monoclinic HfO2 (space group #14), complex formed by an O vacancy and a Sc dopant on a Hf site, on the O site with 3 Hf neighbours at a mean 2.08 Å, net spin 0 μB at charge +1 and 1 μB at charge 0, in a metastable form at charge 0; HISS + one-dimensional multiphonon theory with HSE06 coupling (remark: from an extrapolated curve; near or past the s-wave limit, so it only shows fast capture; such values missed their lab check badly, and real capture can be far faster); electron capture cross section by direct multiphonon emission at 300 K for the defect in charge state +1 1.2e-14 cm²
SiHCl3(a) → SiHCl2(a) + Cl(a) on Si-terminated t-MoSi2(112) predosed to a coverage of 5.6 I atoms/nm², 1.24 nm² cell; rev-vdW-DF2 (remark: this method missed its lab check on clean surfaces' barriers; the barrier may be too high, as the path starts above the reactants' lowest state; the surface itself rearranges; the layer rearranges into a higher form than its reference, and a lower one may exist; the search may have missed a lower arrangement of the layer; it binds differently on the clean surface); transition-state energy relative to that on the clean surface, both referenced to the gas phase 1.21 eV